orthorhombic SnZr3O in Cmcm, orthorhombic by DFT (r2SCAN) → unscreened Drude ħω_p 3.17 eV, smallest principal value of unscreened ħω_p 2.45 eV, lowest plasmon energy 16.40 eV, solar energy absorption of an opaque layer 45 %, daylight transmittance of a 10 nm film 25 %, width of the photon-energy range with hyperbolic dispersion 0.00 eV
tetragonal Au8Cr in I4/mmm, tetragonal by DFT (r2SCAN) → unscreened Drude ħω_p 6.08 eV, smallest principal value of unscreened ħω_p 6.01 eV, −ε′/ε″ (633 nm) 1.2, solar energy absorption of an opaque layer 28 %, daylight transmittance of a 10 nm film 40 %, width of the photon-energy range with hyperbolic dispersion 0.00 eV
cubic ZnPdIrHf in F-43m, cubic by DFT (r2SCAN) → unscreened Drude ħω_p 5.68 eV, lowest plasmon energy 14.46 eV, −ε′/ε″ (633 nm) 0.28, solar energy absorption of an opaque layer 40 %, daylight transmittance of a 10 nm film 40 %, mean ε2 over 800–2500 nm (interband only, no Drude term) 33
orthorhombic Ir2RhMo in Amm2, orthorhombic by DFT (r2SCAN) → unscreened Drude ħω_p 4.95 eV, smallest principal value of unscreened ħω_p 4.71 eV, solar energy absorption of an opaque layer 35 %, daylight transmittance of a 10 nm film 8 %, width of the photon-energy range with hyperbolic dispersion 0.00 eV, mean ε2 over 800–2500 nm (interband only, no Drude term) 52
tetragonal Ga2Pt4NiSc in P4/mmm, tetragonal by DFT (r2SCAN) → unscreened Drude ħω_p 3.82 eV, smallest principal value of unscreened ħω_p 3.50 eV, lowest plasmon energy 13.87 eV, −ε′/ε″ (633 nm) 0.03, solar energy absorption of an opaque layer 42 %, daylight transmittance of a 10 nm film 22 %
orthorhombic PdIrRhTa in Pmmm, orthorhombic by DFT (r2SCAN) → unscreened Drude ħω_p 4.67 eV, smallest principal value of unscreened ħω_p 4.39 eV, lowest plasmon energy 9.56 eV, solar energy absorption of an opaque layer 41 %, daylight transmittance of a 10 nm film 9 %, width of the photon-energy range with hyperbolic dispersion 0.00 eV
monoclinic WTa4Hf in C2/m, monoclinic by DFT (r2SCAN) → unscreened Drude ħω_p 6.14 eV, smallest principal value of unscreened ħω_p 5.28 eV, lowest plasmon energy 21.44 eV, −ε′/ε″ (633 nm) 0.32, solar energy absorption of an opaque layer 36 %, daylight transmittance of a 10 nm film 32 %
monoclinic Zn2La3Ge4 in C2/m, monoclinic by DFT (r2SCAN) → unscreened Drude ħω_p 3.14 eV, smallest principal value of unscreened ħω_p 2.54 eV, lowest plasmon energy 13.77 eV, solar energy absorption of an opaque layer 48 %, daylight transmittance of a 10 nm film 29 %, width of the photon-energy range with hyperbolic dispersion 0.00 eV
La2PdCu3 in Pmm2 by DFT (r2SCAN) → unscreened Drude ħω_p 4.44 eV, smallest principal value of unscreened ħω_p 3.75 eV, lowest plasmon energy 11.26 eV, −ε′/ε″ (633 nm) 0.48, solar energy absorption of an opaque layer 39 %, daylight transmittance of a 10 nm film 37 %
Ba2Mg12In5 in R-3m by DFT (r2SCAN) → unscreened Drude ħω_p 3.43 eV, smallest principal value of unscreened ħω_p 3.10 eV, lowest plasmon energy 10.42 eV, −ε′/ε″ (633 nm) 0.86, solar energy absorption of an opaque layer 25 %, daylight transmittance of a 10 nm film 19 %
CrS2 in P-3m1 by r2SCAN+rVV10 → unscreened Drude ħω_p 3.56 eV, smallest principal value of unscreened ħω_p 3.18 eV, lowest plasmon energy 22.06 eV, solar energy absorption of an opaque layer 59 %, daylight transmittance of a 10 nm film 49 %, width of the photon-energy range with hyperbolic dispersion 0.00 eV
tetragonal Au4AgCa5 in P4/mmm, tetragonal by DFT (r2SCAN) → unscreened Drude ħω_p 6.39 eV, lowest plasmon energy 10.68 eV, −ε′/ε″ (633 nm) 0.74, solar energy absorption of an opaque layer 30 %, daylight transmittance of a 10 nm film 51 %, width of the photon-energy range with hyperbolic dispersion 0.00 eV